We ran DFT-r2SCAN on Ca6ZrO8 (space group Fm-3m) and found that its electron occupation of the 4d subshell per zirconium atom is 1.9, its VBM-referenced center of mass of the occupied Zr 4d partial DOS is -2.19 eV, its electron occupation of the 2p subshell per oxygen atom is 5.3 and its VBM-referenced center of mass of the occupied O 2p partial DOS is -1.15 eV.

When the lithium lanthanum cerium sulfide Li₃La₂CeS₆ (space group C2/m) is calculated with DFT-r2SCAN, the electron occupation of the 3p subshell per sulfur atom is 4.8 and the VBM-referenced center of mass of the occupied S 3p partial DOS is -3.18 eV.

When the niobium vanadium boride Nb₂V₃B₆ (space group Cmmm) is calculated with DFT-r2SCAN, the electron occupation of the 4d subshell per niobium atom is 4.2, the niobium 4d band centre (filled states only, Fermi level at zero) is -3.45 eV, the electron occupation of the 3d subshell per vanadium atom is 3.9, the vanadium 3d band centre (filled states only, Fermi level at zero) is -2.60 eV, the electron occupation of the 2p subshell per boron atom is 2.5 and the boron 2p band centre (filled states only, Fermi level at zero) is -5.05 eV.

We ran DFT-r2SCAN on PdPt6Ge (space group Fmmm) and found that its electron occupation of the 4p subshell per germanium atom is 2.6 and its germanium 4p band centre (filled states only, Fermi level at zero) is -5.00 eV.

We ran r2SCAN+rVV10 on C₂H₅KN₃O₄PS (space group P1̄) and found that its electron occupation of the 3p subshell per sulfur atom is 4.7 and its VBM-referenced center of mass of the occupied S 3p partial DOS is -0.95 eV.

We ran DFT-r2SCAN on the La-Ni compound La₃Ni (space group Pnma) and found that its electron occupation of the 5d subshell per lanthanum atom is 2.3, its lanthanum 5d band centre (filled states only, Fermi level at zero) is -1.28 eV, its electron occupation of the 4f subshell per lanthanum atom is 0.1, its lanthanum 4f band centre (filled states only, Fermi level at zero) is -1.17 eV, its electron occupation of the 3d subshell per nickel atom is 8.8 and its nickel 3d band centre (filled states only, Fermi level at zero) is -2.11 eV.

When the Ni-Nb-Sn compound Ni₂NbSn (space group P6₃/mmc) is calculated with DFT-r2SCAN, the electron occupation of the 5p subshell per tin atom is 3.1 and the tin 5p band centre (filled states only, Fermi level at zero) is -3.90 eV.

When the niobium manganese ruthenium boride Nb₅MnRu₁₀B₄ (space group P4/m) is calculated with DFT-r2SCAN, the electron occupation of the 2p subshell per boron atom is 2.4 and the boron 2p band centre (filled states only, Fermi level at zero) is -4.58 eV.